Computed values

Compound	Space group	System	Method	Remark	Result
AlBF4	I-42m	-	HSE06	-	theoretical bandgap energy 4.88 eV
RbAg2YCl6	R-3, #148	-	PBEsol	-	atomic volume 30.3 Å3/atom
ordered MgMnSi0.75Ge0.25	I4mm, #107	uniaxial strain ∥ [110]: +1.5%	r²SCAN	not the ground state; doubtful: the cells may be in different spin or electronic states, so their differences needn't come from the stated change	lattice parameter along the a axis 5.563 Å; c 12.87 Å; calculated density 3.951 g/cm3; mean nearest-neighbor separation 2.562 Å; minimum first-shell coordination distance d_min of Mg 2.714 Å; distance from Mg to its farthest first-shell neighbor 2.954 Å
NaZnAsO4	I-4	-2% uniaxial strain along [100]	r²SCAN	-	frequency of the lowest Γ-point optical mode (negative values denote imaginary frequencies) 118.6 1/cm; mean electronic dielectric constant ε_∞ 2.743; zero-frequency electronic refractive index (directional average) 1.656
Ta3Mo	Immm, #71	keeping the Zr3Mo lattice	r²SCAN	-	frequency of the lowest Γ-point optical mode (negative values denote imaginary frequencies) 84.59 1/cm
NaCaLuH6	P-6, #174	-1.5% equibiaxial strain in (0001), other strain components zero	r²SCAN	-	frequency of the lowest Γ-point optical mode (negative values denote imaginary frequencies) 52.27 1/cm; mean electronic dielectric constant ε_∞ 4.246; zero-frequency electronic refractive index (directional average) 2.061; double refraction (n_e − n_o) 0.036
BaSr3SbBr5	Imm2, #44	-0.8% (010) biaxial strain	DSH	-	theoretical smallest valence-to-conduction band gap at the same k-point 2.899 eV
MgPt2In	I4/mmm, #139	-	MACE-MPA-0 (machine-learned potential)	-	atomic volume 16.9 Å3/atom
Sr3Ca3As4P2	P-62m, #189	-	TM	-	theoretical bandgap energy 0.24 eV
ordered RhCd0.5Hg1.5	Cmmm, #65	uniaxial strain ∥ [010]: +3%	PET-OMat-S (machine-learned potential)	-	strain energy E_s 3.368 meV per atom; uniaxial stress (tension positive) 1.955 GPa
Sr2PtH4	I4/mmm, #139	+2% equibiaxial strain in (001), other strain components zero	HSE06	-	frequency of the lowest Γ-point optical mode (negative values denote imaginary frequencies) 74.42 1/cm
ordered Rb0.5Cs0.5Au2P	I-4m2, #119	-	r2SCAN+D3(BJ)-ATM	doubtful	static dielectric constant 13.5